Calculated properties

| Formula | Space group | Case | Theory | Donor level below the CBM (HSE06) [eV] | Deepest defect level from the nearest band edge (HSE06) [eV] |
|---|---|---|---|---|---|
| Na2LiCuTe2 | P-4m2 | Te vacancy (V(Te)) | the study of a defect in HSE06 (with r2SCAN's lattice and size correction) | 0.98 | 0.98 |